DFT results

Calculations on the (11-20) surface of MgYNi2Si2 [P-3m1] (6.0 Å film) with DFT-LDA (remark: doubtful: it includes the strain energy of another functional's geometry) yield a surface energy of 1.74 J/m2. Calculations on a (101)-oriented surface of Zr4NiAg [#124] (4.1 Å thick) with r2SCAN meta-GGA yield a surface energy of 1.69 J/m2. With r2SCAN+rVV10, we obtain for the (11-20) surface of Pb3Se2Te [P-3m1] (6.6 Å film) (remark: doubtful: it includes the strain energy of another functional's geometry) a surface energy of 0.67 J/m2. With r2SCAN meta-GGA, we obtain for a (010)-oriented surface of IrIn3 [#63] (9.6 Å thick) a surface energy of 0.85 J/m2. Calculations on a (11-20)-oriented surface of PdAuNiSn2 [#156] (6.5 Å thick) with MACE-MPA-0 (machine-learned potential) yield a surface energy of 0.75 J/m2. With MACE-MPA-0+D3(BJ) (machine-learned potential), we obtain for a (100)-oriented surface of orthorhombic perovskite YGaO3 (8.3 Å thick) a surface energy of 1.51 J/m2. Calculations on a (10-10)-oriented surface of ZrNiAl [#189] (11.8 Å thick) with PET-OMat-S (machine-learned potential) yield a surface energy of 1.96 J/m2. Calculations on a (10-10)-oriented surface of CuGe [#194] (13.1 Å thick) with PET-OMAD-S (machine-learned potential) yield a surface energy of 0.97 J/m2. With BEEF-vdW, we obtain for the (001) surface of LaIrO4 [P21/c] (7.4 Å film) (remark: doubtful: it includes the strain energy of another functional's geometry) a surface energy of 0.91 J/m2. Calculations on a (001)-oriented surface of RuP3 [#2] (3.6 Å thick) with r2SCAN+D3(BJ) yield a surface energy of 1.74 J/m2. With DFT-LDA, we obtain for a (10-10)-oriented surface of Sc6Sn2Si [#189] (6.6 Å thick) (remark: doubtful: it includes the strain energy of another functional's geometry) a surface energy of 1.50 J/m2. Calculations on a (010)-oriented surface of Sc4NS [#12] (6.7 Å thick) with BEEF-vdW (remark: doubtful: it includes the strain energy of another functional's geometry) yield a surface energy of 1.43 J/m2.